hexagonal GaN, Ca-Sn pair (CaGa–SnGa), charge +1, spin 1/2, about C1 symmetry, nucleus: Ga with 4 N at 1.93 to 1.95 Å, 4.65 Å from the atom with the most spin / PBEsol on HSE06 geometries (remark: the sign means little, as η is near 1) / ⁶⁹Ga quadrupole coupling constant: 2.91 MHz